First-principles data

* diamond cubic Si (space group Fd-3m), interstitial N next to interstitial O, net spin 1 μB at charge 0 and 0 μB at charge -1: HISS (remark: one charge is never the lowest (negative U); such values missed their lab check) vertical absorption energy for exciting an electron from the defect at charge -1 to the conduction band 0.35 eV, vertical photoluminescence energy for hole capture at charge -1 1.07 eV
* baddeleyite-type hafnium oxide, H interstitial neighboring a native O interstitial, net spin 1 μB at charge +2 and 0 μB at charge +1, in a metastable form at charge +1: HSE06 hybrid DFT (remark: the pair isn't bound at some charges; one charge is only metastable; the host also self-traps holes; such energies were too low in their lab check) vertical absorption energy for exciting a valence band electron to the defect at charge +2 2.51 eV